formula	space group	method	result
triclinic Bi2Zn3MgSb2N8	No. 1	HSE06	mean distance from Zn to its 4 nearest neighbours 2.094 Å
monoclinic Cd5Zn3Hg2S4Se6	No. 8	r²SCAN	mean distance from Zn to its 4 nearest neighbours 2.439 Å; mean distance from Cd to its 4 nearest neighbours 2.617 Å
monoclinic HgZnMg6Se6Te2	No. 8	HSE06	mean distance from Zn to its 4 nearest neighbours 2.563 Å; mean distance from Hg to its 4 nearest neighbours 2.721 Å
monoclinic Cd3ZnHg2Mg2S8	No. 6	HSE06	mean distance from Zn to its 4 nearest neighbours 2.397 Å; mean distance from Cd to its 4 nearest neighbours 2.544 Å
monoclinic Al3ZnMg2Sb3Te3	No. 8	PBEsol	mean distance from Zn to its 4 nearest neighbours 2.646 Å; mean distance from Mg to its 4 nearest neighbours 2.778 Å
monoclinic ZnMgHgBe3Te6	No. 8	HSE06	mean distance from Zn to its 4 nearest neighbours 2.630 Å; mean distance from Mg to its 4 nearest neighbours 2.729 Å
CdMg2Zn2O5	C2	r²SCAN	mean distance from Zn to its 4 nearest neighbours 1.985 Å; mean distance from Mg to its 4 nearest neighbours 1.967 Å
orthorhombic Cd2ZnLi3Rb3S6	No. 22	HSE06	mean distance from Zn to its 4 nearest neighbours 2.383 Å
monoclinic ZnMgLi2Na2Te4	No. 8	HSE06	mean distance from Zn to its 4 nearest neighbours 2.733 Å; mean distance from Mg to its 4 nearest neighbours 2.814 Å
triclinic Bi2ZnMg3Sb2N8	No. 1	HSE06	mean distance from Zn to its 4 nearest neighbours 2.106 Å
monoclinic ZnMg3Si4N8	No. 5	HSE06	mean distance from Zn to its 4 nearest neighbours 2.075 Å; mean distance from Mg to its 4 nearest neighbours 2.080 Å
monoclinic Zn2MgHgTe4	No. 6	PBEsol	mean distance from Zn to its 4 nearest neighbours 2.638 Å; mean distance from Mg to its 4 nearest neighbours 2.774 Å
triclinic Cd2Zn3S4Se	No. 1	HSE06	mean distance from Zn to its 4 nearest neighbours 2.385 Å
triclinic Ga2ZnMg3P2N8	No. 1	HSE06	mean distance from Zn to its 4 nearest neighbours 2.037 Å
monoclinic Sn3Cu2Zn2SiP8	No. 5	r²SCAN	mean distance from Zn to its 4 nearest neighbours 2.359 Å; mean distance from Cu to its 4 nearest neighbours 2.281 Å
monoclinic ZnMg3S2Se2	No. 6	PBEsol	mean distance from Zn to its 4 nearest neighbours 2.385 Å; mean distance from Mg to its 4 nearest neighbours 2.509 Å
Ba4Ag4ZnCoO4Se4	Cmmm	r²SCAN	mean distance from Zn to its 4 nearest neighbours 2.112 Å
monoclinic ZnMgCdS3	No. 6	PBEsol	mean distance from Zn to its 4 nearest neighbours 2.353 Å; mean distance from Mg to its 4 nearest neighbours 2.452 Å
Zn2Cd3HgS4Se2	P1	HSE06	mean distance from Zn to its 4 nearest neighbours 2.425 Å
orthorhombic CdZnLi4Ge2S8	No. 38	r²SCAN	mean distance from Zn to its 4 nearest neighbours 2.386 Å
monoclinic CdZn3Hg2Mg2S8	No. 6	HSE06	mean distance from Zn to its 4 nearest neighbours 2.392 Å; mean distance from Cd to its 4 nearest neighbours 2.535 Å
orthorhombic Hg2ZnCdSTe3	No. 38	PBEsol	mean distance from Zn to its 4 nearest neighbours 2.619 Å
orthorhombic Sn2HgZnCu4Se4Te4	No. 38	r²SCAN	mean distance from Zn to its 4 nearest neighbours 2.597 Å
Hg2ZnCd7S4Se6	Cm	r²SCAN	mean distance from Zn to its 4 nearest neighbours 2.462 Å; mean distance from Cd to its 4 nearest neighbours 2.616 Å
triclinic Cd3ZnMg4S8	No. 1	HSE06	mean distance from Zn to its 4 nearest neighbours 2.380 Å
monoclinic Zn5Mg3O8	No. 6	PBEsol	mean distance from Zn to its 4 nearest neighbours 1.979 Å; mean distance from Mg to its 4 nearest neighbours 1.969 Å
orthorhombic CdZnMg2S3Se	No. 38	PBEsol	mean distance from Zn to its 4 nearest neighbours 2.388 Å
monoclinic Cd2ZnBeSeTe3	No. 8	HSE06	mean distance from Zn to its 4 nearest neighbours 2.631 Å; mean distance from Cd to its 4 nearest neighbours 2.766 Å
MgZn2Al3Sb3Te3	Cm	PBEsol	mean distance from Zn to its 4 nearest neighbours 2.645 Å; mean distance from Mg to its 4 nearest neighbours 2.782 Å
monoclinic CdZn3Mg4Te8	No. 5	HSE06	mean distance from Zn to its 4 nearest neighbours 2.676 Å; mean distance from Cd to its 4 nearest neighbours 2.817 Å
monoclinic CdZn3Mg2Se4Te2	No. 8	r²SCAN	mean distance from Zn to its 4 nearest neighbours 2.553 Å; mean distance from Cd to its 4 nearest neighbours 2.742 Å
Ba4MgZnBi4	I222	HSE06	mean distance from Zn to its 4 nearest neighbours 2.878 Å